When Hf on Si's site next to P on Si's site in α-quartz SiO2 (P3221) (charge +1, C1 symmetry) is calculated with HSE06 at r2SCAN's lattice, the ⟨d(P–O)⟩ over 4 O neighbors of the defect P is 1.527 Å.